Simulation summary

formula; space group; case; theory; result
Sc₆ThHf₇N₁₄; R-3; -; r2SCAN meta-GGA; magnetization M 0.00 μB per atom
BeGa₂SiN₄ (100); Pna2₁; -; r2SCAN meta-GGA; E_surf 1.55 J m-2
KZnH₃; P2₁2₁2₁; neutral Zn vacancy, in the zinc-rich limit; r2SCAN meta-GGA; E_f 0.86 eV
NdSmGa₂O₆; P2₁/m; -; r2SCAN meta-GGA; "elastic shear modulus 90 GPa; elastic modulus 234 GPa"